First-principles data

SrAu4GaAl8 (P4mm); r²SCAN; free-carrier plasma frequency: 5.05 eV; root-mean-square Fermi velocity: 7.78 ×10⁵ m/s; resistivity–mean free path product (ρλ): 16.0 ×10⁻¹⁶ Ω m²; minimum unscreened plasma frequency: 2.98 eV; maximum Drude plasma frequency: 5.82 eV; ρλ product along the best axis: 12.4 ×10⁻¹⁶ Ω m²
Ca₂N₄NbTa (P2/m, no. 10); r²SCAN; free-carrier plasma frequency: 4.75 eV; root-mean-square Fermi velocity: 5.50 ×10⁵ m/s; resistivity–mean free path product (ρλ): 12.6 ×10⁻¹⁶ Ω m²; minimum unscreened plasma frequency: 3.50 eV; maximum Drude plasma frequency: 5.29 eV; ρλ product along the best axis: 10.3 ×10⁻¹⁶ Ω m²
AsMgPd₃ (C2/m, no. 12); r²SCAN; free-carrier plasma frequency: 4.02 eV; root-mean-square Fermi velocity: 5.05 ×10⁵ m/s; resistivity–mean free path product (ρλ): 16.1 ×10⁻¹⁶ Ω m²; minimum unscreened plasma frequency: 3.15 eV; maximum Drude plasma frequency: 4.68 eV; ρλ product along the best axis: 12.1 ×10⁻¹⁶ Ω m²
Mg4NiPt2 (R-3m); r²SCAN; free-carrier plasma frequency: 4.88 eV; root-mean-square Fermi velocity: 6.52 ×10⁵ m/s; resistivity–mean free path product (ρλ): 14.1 ×10⁻¹⁶ Ω m²; minimum unscreened plasma frequency: 4.38 eV; maximum Drude plasma frequency: 5.12 eV; ρλ product along the best axis: 13.0 ×10⁻¹⁶ Ω m²
BaNi₅P₂ (Immm, no. 71); r²SCAN; free-carrier plasma frequency: 2.95 eV; root-mean-square Fermi velocity: 2.59 ×10⁵ m/s; resistivity–mean free path product (ρλ): 16.8 ×10⁻¹⁶ Ω m²; minimum unscreened plasma frequency: 1.81 eV; maximum Drude plasma frequency: 3.54 eV; ρλ product along the best axis: 11.6 ×10⁻¹⁶ Ω m²
AgLa₂Rh₃Sb₄ (P4̄m2, no. 115); r²SCAN; free-carrier plasma frequency: 3.68 eV; root-mean-square Fermi velocity: 5.37 ×10⁵ m/s; resistivity–mean free path product (ρλ): 20.8 ×10⁻¹⁶ Ω m²; minimum unscreened plasma frequency: 2.01 eV; maximum Drude plasma frequency: 4.28 eV; ρλ product along the best axis: 15.4 ×10⁻¹⁶ Ω m²
AlGa₂Y₆ (Immm, no. 71); r²SCAN; free-carrier plasma frequency: 1.21 eV; root-mean-square Fermi velocity: 2.00 ×10⁵ m/s; resistivity–mean free path product (ρλ): 73.0 ×10⁻¹⁶ Ω m²; minimum unscreened plasma frequency: 0.94 eV; maximum Drude plasma frequency: 1.53 eV; ρλ product along the best axis: 47.5 ×10⁻¹⁶ Ω m²
Ir₃Ni₂Rh (C2/c, no. 15); r²SCAN; free-carrier plasma frequency: 4.25 eV; root-mean-square Fermi velocity: 2.89 ×10⁵ m/s; resistivity–mean free path product (ρλ): 8.83 ×10⁻¹⁶ Ω m²; minimum unscreened plasma frequency: 3.30 eV; maximum Drude plasma frequency: 5.27 eV; ρλ product along the best axis: 5.98 ×10⁻¹⁶ Ω m²
LiCa2Pt4Ge3 (P-4m2); r²SCAN; free-carrier plasma frequency: 4.09 eV; root-mean-square Fermi velocity: 4.85 ×10⁵ m/s; resistivity–mean free path product (ρλ): 15.2 ×10⁻¹⁶ Ω m²; minimum unscreened plasma frequency: 3.40 eV; maximum Drude plasma frequency: 4.40 eV; ρλ product along the best axis: 12.3 ×10⁻¹⁶ Ω m²
ordered Au₃In₀.₅Al₁.₅ (P2₁/m, no. 11); r²SCAN; free-carrier plasma frequency: 5.04 eV; root-mean-square Fermi velocity: 7.83 ×10⁵ m/s; resistivity–mean free path product (ρλ): 16.2 ×10⁻¹⁶ Ω m²; minimum unscreened plasma frequency: 4.08 eV; maximum Drude plasma frequency: 5.51 eV; ρλ product along the best axis: 14.0 ×10⁻¹⁶ Ω m²
Ga₉La₂Ru₃ (Cmcm, no. 63); r²SCAN; free-carrier plasma frequency: 2.21 eV; root-mean-square Fermi velocity: 2.57 ×10⁵ m/s; resistivity–mean free path product (ρλ): 28.7 ×10⁻¹⁶ Ω m²; minimum unscreened plasma frequency: 1.75 eV; maximum Drude plasma frequency: 2.41 eV; ρλ product along the best axis: 24.6 ×10⁻¹⁶ Ω m²
AlCa₂Ge₃Zn₄ (P4̄m2, no. 115); r²SCAN; free-carrier plasma frequency: 4.22 eV; root-mean-square Fermi velocity: 8.72 ×10⁵ m/s; resistivity–mean free path product (ρλ): 26.6 ×10⁻¹⁶ Ω m²; minimum unscreened plasma frequency: 1.38 eV; maximum Drude plasma frequency: 5.08 eV; ρλ product along the best axis: 18.8 ×10⁻¹⁶ Ω m²
Cu2PdSiTe4 (I-42m); r²SCAN+rVV10; free-carrier plasma frequency: 2.96 eV; root-mean-square Fermi velocity: 3.95 ×10⁵ m/s; resistivity–mean free path product (ρλ): 25.0 ×10⁻¹⁶ Ω m²; minimum unscreened plasma frequency: 2.91 eV; maximum Drude plasma frequency: 2.98 eV; ρλ product along the best axis: 24.9 ×10⁻¹⁶ Ω m²
CaGaGe₂Pd (I4mm, no. 107); r²SCAN; free-carrier plasma frequency: 4.63 eV; root-mean-square Fermi velocity: 7.84 ×10⁵ m/s; resistivity–mean free path product (ρλ): 18.9 ×10⁻¹⁶ Ω m²; minimum unscreened plasma frequency: 4.34 eV; maximum Drude plasma frequency: 5.14 eV; ρλ product along the best axis: 15.4 ×10⁻¹⁶ Ω m²
ordered Zr₀.₅Ti₁.₅Mn (P4/mmm, no. 123); r²SCAN; free-carrier plasma frequency: 3.47 eV; root-mean-square Fermi velocity: 2.71 ×10⁵ m/s; resistivity–mean free path product (ρλ): 12.1 ×10⁻¹⁶ Ω m²; minimum unscreened plasma frequency: 2.40 eV; maximum Drude plasma frequency: 3.89 eV; ρλ product along the best axis: 9.45 ×10⁻¹⁶ Ω m²
Ni10GeB3 (Fm-3m); r²SCAN; free-carrier plasma frequency: 2.61 eV; root-mean-square Fermi velocity: 2.78 ×10⁵ m/s; resistivity–mean free path product (ρλ): 22.0 ×10⁻¹⁶ Ω m²
Pt₃Rh₂Sn (Fddd, no. 70); r²SCAN; free-carrier plasma frequency: 3.90 eV; root-mean-square Fermi velocity: 3.16 ×10⁵ m/s; resistivity–mean free path product (ρλ): 12.3 ×10⁻¹⁶ Ω m²; minimum unscreened plasma frequency: 3.78 eV; maximum Drude plasma frequency: 4.01 eV; ρλ product along the best axis: 11.9 ×10⁻¹⁶ Ω m²
Ag₉Au₂Cu (P1̄, no. 2); r²SCAN; free-carrier plasma frequency: 7.57 eV; root-mean-square Fermi velocity: 12.0 ×10⁵ m/s; resistivity–mean free path product (ρλ): 10.7 ×10⁻¹⁶ Ω m²; minimum unscreened plasma frequency: 7.27 eV; maximum Drude plasma frequency: 8.02 eV; ρλ product along the best axis: 9.69 ×10⁻¹⁶ Ω m²
Ge₄La₂Ni₃Sc (P4̄m2, no. 115); r²SCAN; free-carrier plasma frequency: 3.30 eV; root-mean-square Fermi velocity: 3.93 ×10⁵ m/s; resistivity–mean free path product (ρλ): 18.7 ×10⁻¹⁶ Ω m²; minimum unscreened plasma frequency: 1.50 eV; maximum Drude plasma frequency: 3.90 eV; ρλ product along the best axis: 13.6 ×10⁻¹⁶ Ω m²
PaHg (P-6m2); r²SCAN; free-carrier plasma frequency: 5.66 eV; root-mean-square Fermi velocity: 4.51 ×10⁵ m/s; resistivity–mean free path product (ρλ): 7.66 ×10⁻¹⁶ Ω m²; minimum unscreened plasma frequency: 4.17 eV; maximum Drude plasma frequency: 6.28 eV; ρλ product along the best axis: 6.52 ×10⁻¹⁶ Ω m²
AuGaInZr (Pmmm, no. 47); r²SCAN; free-carrier plasma frequency: 4.78 eV; root-mean-square Fermi velocity: 7.25 ×10⁵ m/s; resistivity–mean free path product (ρλ): 16.6 ×10⁻¹⁶ Ω m²; minimum unscreened plasma frequency: 3.87 eV; maximum Drude plasma frequency: 5.22 eV; ρλ product along the best axis: 13.3 ×10⁻¹⁶ Ω m²
Ir₅Nb₂Ti (Pbam, no. 55); r²SCAN; free-carrier plasma frequency: 3.38 eV; root-mean-square Fermi velocity: 3.53 ×10⁵ m/s; resistivity–mean free path product (ρλ): 16.7 ×10⁻¹⁶ Ω m²; minimum unscreened plasma frequency: 2.76 eV; maximum Drude plasma frequency: 4.03 eV; ρλ product along the best axis: 12.4 ×10⁻¹⁶ Ω m²
Ga₂Rh₃Sr (P6/mmm, no. 191); r²SCAN; free-carrier plasma frequency: 5.26 eV; root-mean-square Fermi velocity: 6.47 ×10⁵ m/s; resistivity–mean free path product (ρλ): 12.9 ×10⁻¹⁶ Ω m²; minimum unscreened plasma frequency: 3.44 eV; maximum Drude plasma frequency: 7.70 eV; ρλ product along the best axis: 6.69 ×10⁻¹⁶ Ω m²
WNi4Pd3 (I4/mmm); r²SCAN; free-carrier plasma frequency: 3.60 eV; root-mean-square Fermi velocity: 2.98 ×10⁵ m/s; resistivity–mean free path product (ρλ): 13.1 ×10⁻¹⁶ Ω m²; minimum unscreened plasma frequency: 3.17 eV; maximum Drude plasma frequency: 3.80 eV; ρλ product along the best axis: 12.1 ×10⁻¹⁶ Ω m²